B8 Co7 Ni1 (No. 6) by DFT (LDA) → N(E) within ~0.4 eV of E_F 0.327 states/eV per atom
NbAu2 (P6/mmm), Ag substituting for Nb, 1 in 9 by OFR2 → N(E) within ~0.4 eV of E_F 0.419 states/eV per atom
As1 Hf1 P1 Zr1 (No. 186) by mTASK → N(E) within ~0.4 eV of E_F 0.237 states/eV per atom
Au1 Sb2 Sn1 (No. 122), In_Sn center, 1/8 substitution by BEEF-vdW → N(E) within ~0.4 eV of E_F 0.464 states/eV per atom
Au3 Mg2 Sc2 Zn1 (No. 115), Pb_Mg center, 1/8 substitution by DFT (LDA) → N(E) within ~0.4 eV of E_F 0.483 states/eV per atom
Ag1 Ti2 (No. 139), Cd_Ti center, 10% Cd substitution by DFT-r2SCAN → N(E) within ~0.4 eV of E_F 0.706 states/eV per atom
TaMo2ReSe8 (Pmm2) by r²SCAN+rVV10 → N(E) within ~0.4 eV of E_F 0.388 states/eV per atom, spin polarization near E_F 5.14 %, largest local magnetic moment (spin contribution) 0.310 μ_B
Au4 Bi1 In7 (No. 215) by DFT-HSE06 → N(E) within ~0.4 eV of E_F 0.307 states/eV per atom
Sr4PtAg (P4/mmm), Hg substituting for Ag, 1 in 4 by EV93 → N(E) within ~0.4 eV of E_F 0.746 states/eV per atom
S1 Se4 Sn4 (No. 8) by revTPSS → N(E) within ~0.4 eV of E_F 0.438 states/eV per atom
MnRh2TeO8 (P2/m), neutral He interstitial, 24-atom cell by DFT-r2SCAN → N(E) within ~0.4 eV of E_F 0.280 states/eV per atom, spin polarization near E_F 16.89 %, total spin magnetic moment of the cell 6.133 μ_B, largest local magnetic moment (spin contribution) 2.739 μ_B
α-Sr2VO4 (No. 139) by DFT-PBEsol → N(E) within ~0.4 eV of E_F 0.295 states/eV per atom, spin polarization near E_F 70.38 %, largest local magnetic moment (spin contribution) 0.643 μ_B
N3 Si1 Ti4 (No. 194), Sn_Si center, 16.7% Sn substitution by DFT-PBEsol → N(E) within ~0.4 eV of E_F 0.458 states/eV per atom
6R-TaS2, N_S center (site 1 of 4), 1/16 substitution by rVV10 (remark: doubtful: the cells may differ in a second way, such as a distortion that only some of them made, so their differences needn't come from the stated change) → N(E) within ~0.4 eV of E_F 0.503 states/eV per atom
As1 Ir1 Zr1 (No. 157) by DFT-PBEsol (remark: doubtful: the average over energy may be far from the value at the Fermi level itself, and can even change the other way) → N(E) within ~0.4 eV of E_F 0.608 states/eV per atom
Y1 Zn4 Zr1 (No. 216), neutral V_Y center, 24 atoms per supercell by DFT-HSE06 → N(E) within ~0.4 eV of E_F 0.652 states/eV per atom